Simulation summary

Within DFT (PBEsol), the CaCu$_2$S$_2$(11-20) surface (P-3m1) (11.5 Å film) is found to have a calculated band gap of 1.21 eV.
WSe$_3$O$_{12}$ (R-3) was studied in DD-r²SCANH, where its calculated band gap equals 2.46 eV.